DFT results

[transition-state theory with Eckart tunneling on r2SCAN-D4//ωB97X-D3(BJ)] gas-phase protonolysis of the In–Cp bond in CpIn by CH3OH, giving In(CH3O) + CpH (remark: the same calculation in ωB97M-V missed its lab check on rates): log10 of the rate constant in cm³ molecule⁻¹ s⁻¹ (100 °C, high-pressure limit) = -19.1, log10 of the rate constant in cm³ molecule⁻¹ s⁻¹ (200 °C, high-pressure limit) = -17.9, log10 of the rate constant in cm³ molecule⁻¹ s⁻¹ (300 °C, high-pressure limit) = -17.1, log10 of the rate constant in cm³ molecule⁻¹ s⁻¹ (400 °C, high-pressure limit) = -16.5